Computed values

Calculations on the ligand transfer F* + BCl3 → Cl* + BFCl2, which hands Cl to a top Al atom (originally bonded to 5 F) on α-AlF₃(011̄2) (CN = 5 site) (1.92 nm² slab cell) with HSE06-D3(BJ)//r2SCAN+rVV10 (remark: r2SCAN+rVV10 missed its lab check on barriers; a lower path may exist; the ligand ends on another atom; the saddle may be that of another motion) yield an effective barrier including desorption, defined as the largest rise from any state to a later state of 0.69 eV.
Calculations on the reaction MoCl5 → MoCl4* + Cl* at a full inhibitor layer of butanethiol (bound by BuSH + OH* → C4H9S* + H2O; 3.1 per nm²) on amorphous Ta₂O₅ with 4.7 OH/nm² (1.27 nm² surface unit cell, gas-phase pressure of 10 Pa) with transition-state theory on rev-vdW-DF2//r2SCAN+rVV10 (remark: not checked against measurements; an unconfirmed saddle; one patch of a glass that a learned potential made; the slab has a lower form; with estimated vibrations) yield a log10 of the surface reaction rate constant relative to the adsorbed state, k in s⁻¹, T = 400 °C of 3.9.
With HISS, we obtain for interstitial vanadium (V, which isn't a vacancy) in diamond cubic Si (space group Fd-3m) (net spin 4 μB at charge +1 and 5 μB at charge 0) (remark: the spin is unsure; this level is far from its measurements; such barriers missed their lab check, and real ones can be far lower) a classical barrier to electron trapping by the defect in charge state +1, from configuration-coordinate curves of 0.00 eV and a Marcus barrier for electron capture in charge state +1 of 0.00 eV.
Calculations on gaseous IrCl(OH) (name: chloro(hydroxo)iridium) with ωB97M-V//ωB97X-D3(BJ) (remark: a ground state's spin is unsure; spin-contaminated; not a one-electron transition, so may not be a spectrum's first strong band) yield an E(cation//cation) − E(cation//neutral) of -0.10 eV.
Calculations on P_N in aluminum nitride (AlN) (charge +1, spin 1/2, about C3v symmetry, nucleus: Al with 4 N at 1.90 to 1.91 Å, 3.1 Å from the atom with the most spin) with PBEsol on HSE06 geometries yield a ²⁷Al nuclear quadrupole coupling constant (NQCC) of 1.17 MHz and a net spin within the atom's Voronoi cell of 0.003 electrons.
Calculations on Co migration by the vacancy mechanism in Ru (space group P63/mmc) (on Ru's site, paired with a vacancy of Ru) with r2SCAN yield a Bader charge on Co at the saddle point of 0.17 e, a local magnetic moment on Co in the transition state of 1.65 μ_B, a relaxation volume at the saddle point of -4.1 Å^3 and a minimum Co-Ru distance at the transition state of 2.38 Å.
Calculations on Ag migration by the interstitial mechanism in MoSi2 (space group I4/mmm) with RPBE on r2SCAN geometries (remark: not checked against measurements) yield a migration barrier within the (001) plane of 2.38 eV and a barrier to long-range 3D migration of 3.02 eV.
With r2SCAN, we obtain for C solute at the Σ9(221)[11̄0] STGB in fcc Cu (one solute per 0.77 nm² of boundary area) (remark: this method missed its lab check) a segregation energy from interstitial solution in bulk copper to the energetically most favourable site (negative if bound) of -0.70 eV.
With rev-vdW-DF2, we obtain for the reaction Ir(C2H4)2(Cp)* + O* → Ir(cyclo[CCHCHCHCH])(C2H4)2* + OH* on Ir(111) (remark: a lower path, on which other bonds change too, may exist) a C–H distance in the transition state, breaking bond of 1.35 Å, a H-O separation at the saddle point for the nascent bond of 1.84 Å, a ν_imag of the transition state (magnitude, slab frozen) of 190 cm^-1, a net Bader charge on the adsorbate in the activated complex of -0.39 e and a ZPVE correction to the forward barrier height of -0.07 eV.
Calculations on N_O at the 180° (112̄0) DW in R3c-LiNbO₃ (Y wall, q = -1, defect at rhombohedral fractional coordinates (0.625, 0.875, 0.25) of the non-polar parent, wall area per defect 82 Å²) with HSE06 on r2SCAN+rVV10 geometries (remark: not checked against measurements) yield an energy barrier for moving the defect-free domain wall over the same wall area of 0.219 eV.
Calculations on HfCl4 adsorbed on a full inhibitor layer of acetic acid (bound by AcOH + OH* → C2H3O2* + H2O; 4.1 per nm²) on amorphous MoO3 with 4.1 OH per nm² (a model of molybdenum's native oxide) (1.46 nm² cell, gas at 10 Pa) with transition-state theory on HSE06-D3(BJ)//r2SCAN+rVV10 (remark: not checked against measurements; a structure isn't fully relaxed; one patch of a glass that a learned potential made; the reference layer relaxed to a lower form; with estimated vibrations) yield a log10 of the equilibrium fractional coverage of the molecular (non-dissociated) precursor state at 250 °C, ignoring its reactions of -3.6.
With LAK on r2SCAN geometries, we obtain for a Zn atom (bonded to 4 O; 1.99 Å from the defect) at an O vacancy (charge 0; the missing O was bonded to 1 In, 1 Ga and 2 Zn; nearest metals Ga at 1.7 Å, In at 1.9 Å, Zn at 2.0 Å, Zn at 2.6 Å and Ga at 2.8 Å) in amorphous In-Ga-Zn-O (In:Ga:Zn = 2:1:3) (remark: such values missed their lab check; a learned potential made the glass; it may ionize in a larger cell) a C_Q(⁶⁷Zn) of 28.9 MHz.
Calculations on atomic H adsorbed on Ni/Si-terminated NiSi(111) precovered with 5.2 H per nm² (slab cell with a surface area of 1.16 nm²) with optB88-vdW//rev-vdW-DF2 (remark: the same calculation in rev-vdW-DF2 missed its lab check on clean surfaces; the layer rearranges into a higher form than its reference, and a lower one may exist; the search may have missed a lower arrangement of the layer) yield a formation energy relative to H₂(g) of 0.00 eV and an adsorption energy penalty vs. the clean surface (positive = weaker binding) of 0.61 eV.
Calculations on the gas-phase dissociation RhMe⁺ → Rh + CH3⁺ with ωB97M-V//ωB97X-D3(BJ) (remark: not checked against measurements; a ground state's spin is unsure; an atom's spin-orbit lowering may be too small) yield a dissociation energy at 0 K of 4.50 eV.
With ωB97M-V//ωB97X-D3(BJ), we obtain for the WH₂ + H⁻ channel of DEA to gaseous WH₃ (remark: not checked against measurements) a thermodynamic threshold (T = 0 K) of 2.17 eV.
With transition-state theory on ωB97M-V//r2SCAN+rVV10, we obtain for tricarbonyl(cycloheptatriene)molybdenum adsorbed on a full inhibitor layer of (dimethylamino)trimethylsilane (bound by SiMe3(NMe2) + H* → SiC3H9* + C2H7N; 2.7 per nm²), less one molecule per cell, on amorphous Al₂O₃ with 7.2 OH/nm² (in-plane cell area 1.11 nm²) (remark: not checked against measurements; one patch of a glass that a learned potential made; the slab has a lower form; with estimated vibrations) an Arrhenius desorption activation energy of the intact molecule at 250 °C of 1.05 eV, a log10 of the rate constant for non-dissociative desorption in s⁻¹ at 150 °C of 7.4, a log10 of the rate constant for non-dissociative desorption in s⁻¹ at 250 °C of 9.8 and a log10 of the rate constant for non-dissociative desorption in s⁻¹ at 350 °C of 11.4.